HSE03 run on titanium yttrium tantalum oxide (TiYTa2O8) (C2, monoclinic) finished: highest spin moment of any atom = 0.772 μB
DFT-PBE run on manganese sulfide (P6_3/mmc, hexagonal) finished: highest spin moment of any atom = 3.935 μB [experiment: MnS (α, Fm-3m): ordered moment = 5 μB (for Mn, low temperature, neutron diffraction)]
DFT-r2SCAN run on bismuth nickel titanium oxide (BiNiTiO5) (P-1, triclinic) finished: highest spin moment of any atom = 0.970 μB
DFT-PBE run on Fe2SSe (I2_12_12_1, orthorhombic), at the lattice parameters of Mn2SSe finished: highest spin moment of any atom = 3.097 μB
DFT-r2SCAN run on silver manganese oxide (Ag2MnO3) (Cmc2_1, orthorhombic) finished: highest spin moment of any atom = 3.000 μB
DFT-PBE run on vanadium aluminum oxide (VAl3O6) (R3, rhombohedral), -2% isotropic strain within the (0001) plane finished: highest spin moment of any atom = 1.473 μB, average of the two in-plane principal stresses (tension taken as positive) = -10.16 GPa
DFT-PBE run on MnGeS2 (C2/m, monoclinic), -1.5% equibiaxial strain in (001), other strain components zero finished: highest spin moment of any atom = 4.156 μB, strain-induced change in total energy = 4.493 meV/atom, average of the two in-plane principal stresses (tension taken as positive) = -2.440 GPa
DFT-r2SCAN run on iron lanthanum bismuth oxide (FeLa2BiO6) (R-3, rhombohedral), under uniaxial strain of -1.6% in the [1-100] direction finished: highest spin moment of any atom = 4.089 μB, strain-induced change in total energy = 1.761 meV/atom, uniaxial stress (tension positive) = -2.212 GPa
PBE+U run on lithium bismuth iron oxide (Li3BiFe2O6) (C2/m, monoclinic) finished: highest spin moment of any atom = 4.250 μB
DFT-PBE run on Nb3VSe4Te4 (P3m1, trigonal) finished: highest spin moment of any atom = 1.108 μB
DFT-HSE06 run on chromium(III) selenide (R-3, rhombohedral), at the lattice parameters of Cr2S3 finished: highest spin moment of any atom = 2.583 μB
DFT-r2SCAN run on Rb6NiGe2O8 (P-1, triclinic) finished: highest spin moment of any atom = 0.000 μB
PBE+U run on europium scandium platinum silicide (EuSc2PtSi3) (Pnma, orthorhombic) finished: highest spin moment of any atom = 6.740 μB
DFT-r2SCAN run on sodium lanthanum chromium oxide (NaLaCrO4) (P4/nmm, tetragonal) finished: highest spin moment of any atom = 2.020 μB
DFT-r2SCAN run on spinel cadmium chromium selenide (Fd-3m, cubic), under uniaxial strain of -1% in the [111] direction finished: highest spin moment of any atom = 3.173 μB
DFT-r2SCAN run on La2MnSiO6 (P-1, triclinic) (remark: not the ground state) finished: highest spin moment of any atom = 4.147 μB
DFT-PBE run on bismuth manganese aluminum oxide (Bi2MnAlO6) (Amm2, orthorhombic) finished: highest spin moment of any atom = 3.535 μB
DFT-r2SCAN run on lithium copper fluoride (LiCu2F5) (Cmcm, orthorhombic), under uniaxial strain of +2.4% in the [001] direction finished: highest spin moment of any atom = 0.785 μB
DFT-r2SCAN run on sodium cobalt oxide (Na6Co2O5) (P4_2/mnm, tetragonal) finished: highest spin moment of any atom = 2.430 μB
DFT-PBE run on cadmium manganese telluride (CdMn3Te4) (P-3m1, trigonal) finished: highest spin moment of any atom = 3.999 μB
DFT-PBEsol run on K2CoSe2 (Ibam), spins alternating (001) planes finished: highest spin moment of any atom = 1.784 μB, energy relative to the ferromagnetically initialized state = -51.72 meV per Co atom
LDA+U run on PbCaFeTaO6 (F-43m, cubic), at 12 GPa finished: highest spin moment of any atom = 4.144 μB
revPBE run on α-ferrous sulfate, ferromagnetic (010) planes stacked antiferromagnetically finished: highest spin moment of any atom = 3.634 μB [experiment: FeSO4 (CrVO4 type, Cmcm): ordered moment = 4.1 μB (for Fe)]
DFT-PBE run on lithium hexafluoromanganate(IV) (P-31c, trigonal), FM finished: highest spin moment of any atom = 2.719 μB
DFT-r2SCAN run on CsFeMnO4 (Cm) finished: highest spin moment of any atom = 3.940 μB
DFT-PBE run on Pb3Cu3Sb2WO14 (P321, trigonal) finished: highest spin moment of any atom = 0.605 μB
DFT (LDA) run on calcium copper vanadium oxide (CaCuV4O12) (P-1, triclinic), -0.75% isotropic strain within the (001) plane finished: highest spin moment of any atom = 0.000 μB
DFT-r2SCAN run on ScIn2Fe3O9 (Cmc21) finished: highest spin moment of any atom = 4.040 μB
DFT-r2SCAN run on chromium niobate (Cmcm, orthorhombic) (remark: not the ground state) finished: highest spin moment of any atom = 2.844 μB
DFT-PBE run on Mn2STe (P3m1, trigonal), at the lattice parameters of Cd2STe finished: highest spin moment of any atom = 4.477 μB
DFT-r2SCAN run on VPO4F (C2/c) finished: highest spin moment of any atom = 1.030 μB
DFT-HSE06 run on strontium titanium chromium oxide (Sr2TiCrO6) (P4/mmm, tetragonal) finished: highest spin moment of any atom = 1.788 μB